compound & space group & expt. & method & result \\
\hline
Ba$_{5}$P$_{2}$OSe & Cmc2$_{1}$ & - & r²SCAN+rVV10 shifted to the HSE06 gap & refractive index at long wavelengths 2.60; electronic permittivity 6.76; refractive index at 589 nm 2.97; birefringence at long wavelengths 0.065; birefringence at 589 nm 0.180; onset of direct absorption at 1 per μm 1.30 eV \\
iron orthoniobate & I$\bar{4}$m2 & - & r²SCAN+U shifted to the HSE06 gap & refractive index at long wavelengths 2.25; electronic permittivity 5.08; refractive index at 589 nm 2.36; birefringence at long wavelengths 0.005; birefringence at 589 nm 0.023; Abbe number 16 \\
Cu$_{2}$HfTe$_{3}$ & C2/m & - & r²SCAN shifted to the HSE06 gap & refractive index at long wavelengths 3.59; electronic permittivity 12.9; refractive index at 589 nm 4.00; birefringence at long wavelengths 0.406; birefringence at 589 nm 0.826; onset of direct absorption at 1 per μm 0.79 eV \\
ZnCr$_{2}$TiO$_{6}$ & R3 & - & r²SCAN+U shifted to the HSE06 gap & refractive index at long wavelengths 2.22; electronic permittivity 4.91; refractive index at 589 nm 2.29; birefringence at long wavelengths 0.057; birefringence at 589 nm 0.061; Abbe number 24 \\
BiAlIrO$_{6}$ & P$\bar{3}$1c & - & r²SCAN shifted to the HSE06 gap & refractive index at long wavelengths 3.61; electronic permittivity 13.1; refractive index at 589 nm 2.07; birefringence at long wavelengths 0.231; birefringence at 589 nm 0.750; onset of direct absorption at 1 per μm 0.84 eV \\
NiMn$_{2}$Cl$_{6}$ & C2/m & - & r²SCAN+U+rVV10 shifted to the HSE06 gap & refractive index at long wavelengths 1.84; electronic permittivity 3.39; refractive index at 589 nm 1.87; birefringence at long wavelengths 0.056; birefringence at 589 nm 0.063; Abbe number 37 \\
KEuP4O12 & P21 & - & r²SCAN shifted to the HSE06 gap & refractive index at long wavelengths 1.59; electronic permittivity 2.53; refractive index at 589 nm 1.61; birefringence at long wavelengths 0.015; birefringence at 589 nm 0.020; Abbe number 29 \\
NaAc2US6 & R3 & - & r²SCAN+rVV10 shifted to the HSE06 gap & refractive index at long wavelengths 2.28; electronic permittivity 5.22; refractive index at 589 nm 2.39; birefringence at long wavelengths 0.039; birefringence at 589 nm 0.041; Abbe number 16 \\
zinc tin arsenide & P$\bar{4}$m2 & ZnSnAs2 (I-42d): electronic permittivity 13 (in the basal plane) & r²SCAN+rVV10 shifted to the HSE06 gap & refractive index at long wavelengths 3.61; electronic permittivity 13.0; refractive index at 589 nm 4.23; birefringence at long wavelengths 0.012; birefringence at 589 nm 0.250; onset of direct absorption at 1 per μm 0.58 eV \\
RbVO(P$_{2}$O$_{7}$) & P2$_{1}$/c & - & r²SCAN shifted to the HSE06 gap & refractive index at long wavelengths 1.76; electronic permittivity 3.08; refractive index at 589 nm 1.81; birefringence at long wavelengths 0.084; birefringence at 589 nm 0.106; Abbe number 17 \\
Hg$_{7}$P$_{6}$Br$_{4}$ & P2$_{1}$/c & - & r²SCAN shifted to the HSE06 gap & refractive index at long wavelengths 2.77; electronic permittivity 7.68; refractive index at 589 nm 3.09; birefringence at long wavelengths 0.034; birefringence at 589 nm 0.037; onset of direct absorption at 1 per μm 2.78 eV \\
Cs$_{3}$AuSi$_{4}$ & Pmmn & - & r²SCAN shifted to the HSE06 gap & refractive index at long wavelengths 2.89; electronic permittivity 8.36; refractive index at 589 nm 3.06; birefringence at long wavelengths 0.888; birefringence at 589 nm 0.841; onset of direct absorption at 1 per μm 1.43 eV \\